Simulation summary

| crystal | case | theory | remark | result |
|---|---|---|---|---|
| amorphous InGaZnO4 cooled from the melt at 3 K/ps | O atom (neighbours Ga at 1.90 Å (which has 4 O), In at 2.20 Å (7 O), In at 2.21 Å (6 O), In at 2.57 Å (6 O); 3.27 Å from the defect) at an O vacancy (charge 0; the missing O was bonded to 2 Ga and 1 Zn; nearest metals Ga at 1.4 Å, Zn at 1.4 Å, Ga at 2.1 Å, Zn at 3.5 Å and Zn at 3.6 Å) | r2SCAN ΔSCF | not checked against measurements; a learned potential made the glass | core-electron binding energy shift ΔCEBE of O 1s from the O mean in the defect-free film -0.52 eV |
| o-phase Hf0.5Zr0.5O2(100) on an amorphous SiO2 layer | O atom (bonded to 2 Hf at 2.05 to 2.13 Å and 1 Zr at 2.13 Å; 2.7 Å from the defect's centre; 5.6 Å into the orthorhombic Hf0.5Zr0.5O2 from the interface) at an O vacancy (charge 0; 3.0 Å into the orthorhombic Hf0.5Zr0.5O2 from the interface) in a stack | HSE06 ΔSCF | atoms' shifts narrowly missed their lab check; one small model of the interface; the alloy is an ordered stand-in | core-level O 1s binding-energy shift (relative to the mean line inside the orthorhombic Hf0.5Zr0.5O2 without the defect) -0.10 eV |
| O-precovered Ru(0001) (0.25 ML, hcp sites, 2×2) | O atom (bonded to 3 Ru of the surface; one of 2 alike) of reacted RuO4 (split into O2Ru (on Ru) and 2 × O (on Ru)), coverage 0.99 per nm² | PBEsol ΔSCF on r2SCAN+rVV10 geometries | not checked against measurements; other products may be lower | O 1s BE shift (after adding the work function of the surface without adsorbates, reference: O attached to Ru in RuO4 vapor) -3.79 eV |
| amorphous oxide with a metal composition of In:Ga:Zn = 1:2:1 | O atom (neighbours Ga at 1.84 Å (which has 4 O), Ga at 1.86 Å (4 O), Zn at 1.89 Å (4 O); 2.48 Å from the defect) at an O vacancy (charge +2; the missing O was bonded to 3 Ga; nearest metals Ga at 2.5 Å, Ga at 2.7 Å, Ga at 3.3 Å, Zn at 3.3 Å and Zn at 3.4 Å) | LAK ΔSCF on r2SCAN geometries | not checked against measurements; a learned potential made the glass; includes a lasting rearrangement of the glass; without the cell's charged background, about 0.2 eV higher per unit of positive charge | core-electron binding energy shift ΔCEBE of O 1s from the O mean in the defect-free film 0.74 eV |